crystal	symmetry	theory	volume [Å³/atom]
Ta2MoSi2 (tantalum molybdenum silicide)	P4/mbm	HSE06	15.1